As2CaPd (P21/m); LDA; density of states within about 0.4 eV of the Fermi level: 0.350 states/eV per atom